Calculations on substitutional N on the O site at a pure-edge threading dislocation (b = a) in ZnO (P6_3mc) (Burgers vector 1/3⟨11-20⟩, line along [0001], glide plane (1-100), core structure: 8 ring, one defect per 10.4 Å of line) with DFT-r2SCAN yield a nearest-neighbor distance of N at the dislocation core, charge state -1 of 2.01 angstrom, a Loewdin partial charge of the nitrogen atom at the dislocation core, for overall defect charge -1 of -1.60 e, a lowest-energy site to core center distance (q = -1) of 2.1 angstrom and an excess Voronoi volume of its most stable site in the clean dislocation core, for charge state -1 of 8.7 %.
With DFT-r2SCAN, we obtain for N_As at the Ga core of the 90° Shockley partial dislocation in GaAs (F-43m) (Burgers vector 1/6⟨112⟩, line along ⟨110⟩, glide plane (111), core structure: glide set, with the double-period reconstruction, one defect per 16.0 Å of line) a nearest-neighbor distance of N at the dislocation core, charge state 0 of 2.02 angstrom, a Loewdin partial charge of the nitrogen atom at the dislocation core, for overall defect charge 0 of -0.73 e, a lowest-energy site to core center distance (q = 0) of 4.6 angstrom and an excess Voronoi volume of its most stable site in the clean dislocation core, for charge state 0 of -2.4 %.